First-principles data

Mo in No. 229, (100) cleavage with Cu replacing Mo atoms at the fracture plane, copper sheet concentration 2.52/nm², equivalent to 1 in every 4 primitive planar cells, neutral supercell, split at an interlayer distance of 1.58 Å / RPBE on rescaled r2SCAN geometries (remark: not checked against measurements; may be of another magnetic state) / W$_{sep}$(with Cu) − W$_{sep}$(pure) per Cu atom for rigid cleavage -2.05 eV / maximum traction under rigid separation (estimated at the r2SCAN peak-traction opening) 33.6 GPa / relative change in maximum cleavage stress with respect to the pristine crystal, estimated at the separation where the r²SCAN traction peaks -9.5 %